{"formula": "GaAs", "case": "Sn-on-Ga substitution adjacent to an As vacancy defect (Sn_Ga–Vac_As), in its lowest form at each charge", "xc": "HSE06", "remark": "it may have changed its form", "Ev-referenced +2/0 charge-state transition energy at -2% biaxial strain in the (001) plane, most favourable orientation [eV]": 0.319}